r²SCAN gives the twin boundary on the (312) plane of β-Sn (remark: r2SCAN puts another bulk phase lower; may depend on the cell's size) a shortest Sn-Sn distance of 2.92 Å.